Within r2SCAN+rVV10, H2O adsorbed on the bare (10-10) facet of Ru (adsorbed as the whole molecule, 1.09 per square nanometre) (remark: this method missed its lab check) is found to have an adsorption energy (negative if bound) of -0.85 eV.
Within rev-vdW-DF2, EtNH2 adsorbed on bare TiN(100) (adsorbed as the whole molecule, 0.86 per square nanometre) (remark: the same calculation in r2SCAN+rVV10 missed its lab check) is found to have an adsorption energy (negative if bound) of -1.04 eV.
Within RPBE-D3//r2SCAN+rVV10, SiCl4 adsorbed on Ge(100)-(2×1), with one H on each dimer atom (coverage 0.78 per nm², intact) (remark: not checked against measurements) is found to have an adsorption energy (negative if bound) of -0.32 eV.
Within RPBE-D3//r2SCAN+rVV10, AlMe2Cl adsorbed on fluorinated α-Al2O3(0001), with 5.1 terminal F and 5.1 bridging F per nm² (adsorbed as the whole molecule, 0.73 per square nanometre) (remark: not checked against measurements; counts from the monomer, though the vapour can be largely dimers) is found to have an adsorption energy (negative if bound) of -1.40 eV.
RuO4 adsorbed on amorphous HfO2 with 6.7 OH per nm² (coverage 0.84 per nm², intact) was studied in RPBE-D3//r2SCAN+rVV10 (remark: not checked against measurements; the gap nearly closes, so it's sensitive to the cell and method; one small patch, and a learned potential made the glass), where its adsorption energy (negative if bound) equals -0.67 eV.
EtI adsorbed on amorphous Si3N4 with 4.3 NH2 and 4.3 NH per nm² (coverage 0.86 per nm², intact) was studied in r2SCAN+rVV10 (remark: not checked against measurements; one small patch, and a learned potential made the glass; the surface is metastable, as it has a lower form), where its adsorption energy (negative if bound) equals -0.56 eV.
Zr(NMe2)4 adsorbed on Mo(110), with half a layer of O in threefold hollows (2×1) (adsorbed as the whole molecule, 0.89 per square nanometre) was studied in r2SCAN+rVV10 (remark: not checked against measurements; partly dissociated, with a bond stretched by over 18%), where its adsorption energy (negative if bound) equals -3.42 eV.
GaEt3 adsorbed on amorphous SiO2 with 4.1 Si-CH3 per nm² (adsorbed as the whole molecule, 0.69 per square nanometre) was studied in RPBE-D3//r2SCAN+rVV10 (remark: not checked against measurements; one small patch, and a learned potential made the glass), where its adsorption energy (negative if bound) equals -0.69 eV.
Within r2SCAN+rVV10, aniline adsorbed on bare β-Mo2N(001) (coverage 0.69 per nm², intact) (remark: this method missed its lab check; the surface is metastable, as it has a lower form) is found to have an adsorption energy (negative if bound) of -2.67 eV.
Within rev-vdW-DF2, SiCl2I2/t-WSi2(112) (Si-terminated) (remark: this method missed its lab check; an adsorbate has partly split) is found to have an adsorption energy (negative if bound) of -1.70 eV and a formation energy (against HCl(g), SiH4(g), HI(g) and H2(g)) of -4.56 eV.
COS adsorbed on the bare (111) facet of Cu (adsorbed as the whole molecule, 1.14 per square nanometre) was studied in r2SCAN+rVV10 (remark: this method missed its lab check; at best metastable, as a reacted form is lower in r2SCAN+rVV10), where its adsorption energy (negative if bound) equals -0.39 eV.
tricarbonyl(1,3-cyclohexadiene)ruthenium adsorbed on bare Cu2O(111) (coverage 0.81 per nm², intact) was studied in rev-vdW-DF2//r2SCAN+rVV10 (remark: not checked against measurements; a bond of the surface opens), where its adsorption energy (negative if bound) equals -1.30 eV.
F* on Al-terminated γ-TiAl(110) was studied in rev-vdW-DF2 (remark: this method missed its lab check), where its adsorption energy (negative if bound) equals -5.36 eV and its formation energy (against HF(g) and H2(g)) equals -1.47 eV.
Within ωB97M-V//r2SCAN+rVV10, CF4/MgO(100), clean surface (adsorbed as the whole molecule, 0.71 per square nanometre) (remark: not checked against measurements) is found to have an adsorption energy (negative if bound) of -0.26 eV.
cyclo[C(CHCH3)CHCHCHCH] adsorbed on Al-terminated RuAl(100) precovered with 7.4 Al per nm² (1.07 nm² cell) was studied in rev-vdW-DF2 (remark: this method missed its lab check on clean surfaces; an adsorbed state may be short-lived), where its adsorption energy (negative if bound) equals -1.98 eV and its change in adsorption energy from the clean surface (positive if weaker) equals 0.66 eV.
Within r2SCAN+rVV10//rev-vdW-DF2, adsorbed CH3NCCH2 on Si-terminated CoSi2(111) (remark: the same calculation in rev-vdW-DF2 missed its lab check) is found to have an adsorption energy (negative if bound) of -2.75 eV and a formation energy (against CH4(g), NH3(g) and H2(g)) of 2.94 eV.
SiMe3Cl adsorbed on hydroxylated bixbyite In2O3(111), with 3.4 bridging OH per nm² (adsorbed as the whole molecule, 0.56 per square nanometre) was studied in RPBE-D3//r2SCAN+rVV10 (remark: not checked against measurements; at best metastable, as a reacted form is lower in r2SCAN+rVV10), where its adsorption energy (negative if bound) equals -0.58 eV.
CH4 adsorbed at a hydroxylated β-Ga2O3(010) surface with 5.8 singly coordinated and 5.8 bridging OH per nm² (adsorbed as the whole molecule, 0.73 per square nanometre) was studied in ωB97M-V//r2SCAN+rVV10 (remark: not checked against measurements), where its adsorption energy (negative if bound) equals -0.26 eV.
Within RPBE-D3//r2SCAN+rVV10, EtSH adsorbed on a free monolayer of MoS2 (adsorbed as the whole molecule, 0.72 per square nanometre) (remark: not checked against measurements) is found to have an adsorption energy (negative if bound) of -0.38 eV.
SiHMe3 adsorbed on bare anatase TiO2(101) (adsorbed as the whole molecule, 0.86 per square nanometre) was studied in RPBE-D3//r2SCAN+rVV10 (remark: not checked against measurements), where its adsorption energy (negative if bound) equals -0.72 eV.
Within rev-vdW-DF2, C2H2 adsorbed on Ir(111) already carrying 3.9 C adatoms per square nanometre (periodic surface cell of 1.03 square nanometres) (remark: this method missed its lab check on clean surfaces; the search may have missed a lower arrangement of the layer) is found to have an adsorption energy (negative if bound) of -2.54 eV and a change in adsorption energy from the clean surface (positive if weaker) of 0.52 eV.
atomic H adsorbed on diamond(100)-(2×1), with one H on each dimer atom (areal density of adsorbates: 0.99 nm⁻²) was studied in r2SCAN+rVV10 (remark: not checked against measurements), where its adsorption energy (negative if bound) equals -0.10 eV and its adsorption energy (against half a free H2 molecule) equals 2.24 eV.
O3 on the clean rutile SnO2(110) surface (adsorbed as the whole molecule, 0.78 per square nanometre) was studied in rev-vdW-DF2//r2SCAN+rVV10 (remark: depends on the slab's thickness), where its adsorption energy (negative if bound) equals -0.91 eV.
Within r2SCAN+rVV10, N2 adsorbed on freestanding monolayer h-BN (adsorbed as the whole molecule, 0.74 per square nanometre) (remark: not checked against measurements) is found to have an adsorption energy (negative if bound) of -0.11 eV.
2,2,6,6-tetramethyl-3,5-heptanedione (enol) adsorbed on Si(100)-(2×1), with one Cl on each dimer atom (adsorbed as the whole molecule, 0.42 per square nanometre) was studied in RPBE-D3//r2SCAN+rVV10 (remark: not checked against measurements), where its adsorption energy (negative if bound) equals -0.47 eV.
Within HSE06-D3//r2SCAN+rVV10, W(CO)6 on an a-InGaZnO4 surface with an OH density of 6.9 nm⁻² (adsorbed as the whole molecule, 0.86 per square nanometre) (remark: not checked against measurements; one small patch, and a learned potential made the glass; the surface is metastable, as it has a lower form) is found to have an adsorption energy (negative if bound) of -0.83 eV.
SiMe3(NMe2) adsorbed on bare cubic TaN(100), distorted (adsorbed as the whole molecule, 0.65 per square nanometre) was studied in rev-vdW-DF2 (remark: the same calculation in r2SCAN+rVV10 missed its lab check; the thin slab distorts; the surface is metastable, as it has a lower form; at best metastable, as a reacted form is lower in r2SCAN+rVV10), where its adsorption energy (negative if bound) equals -1.14 eV.
Within r2SCAN+rVV10//rev-vdW-DF2, the AlH2(acetylacetonato) adsorbate on Al/Sc-terminated Al3Sc(111) (acac: acetylacetonate) (remark: the same calculation in rev-vdW-DF2 missed its lab check) is found to have an adsorption energy (negative if bound) of -1.88 eV and a formation energy (against Al(s), CH4(g), H2O(g) and H2(g)) of 3.04 eV.
adsorbed SiH3F on Si-terminated NbSi2(10-12) was studied in RPBE//rev-vdW-DF2 (remark: the same calculation in rev-vdW-DF2 missed its lab check; some starts fell apart, so it may be short-lived), where its adsorption energy (negative if bound) equals -0.34 eV and its formation energy (against HF(g), SiH4(g) and H2(g)) equals -1.32 eV.
HfCl4 adsorbate on a clean wurtzite ZnO(10-10) slab (adsorbed as the whole molecule, 0.75 per square nanometre) was studied in ωB97M-V//r2SCAN+rVV10 (remark: not checked against measurements), where its adsorption energy (negative if bound) equals -4.22 eV.
Within RPBE//rev-vdW-DF2, atomic Cl adsorbed on Al-terminated θ-CuAl2(001) precovered with 10.9 N per nm² (periodic surface cell of 1.46 square nanometres) (remark: the same calculation in rev-vdW-DF2 missed its lab check on clean surfaces; the surface itself rearranges; may include a further rebuilding of the surface) is found to have an adsorption energy (negative if bound) of -3.45 eV and a change in adsorption energy from the clean surface (positive if weaker) of 0.13 eV.
Zr(NMe2)4 adsorbed on hydroxylated monoclinic ZrO2(-111), with 4.5 bridging OH per nm² (adsorbed as the whole molecule, 0.75 per square nanometre) was studied in rev-vdW-DF2//r2SCAN+rVV10 (remark: not checked against measurements; a bond of the surface opens), where its adsorption energy (negative if bound) equals -2.44 eV.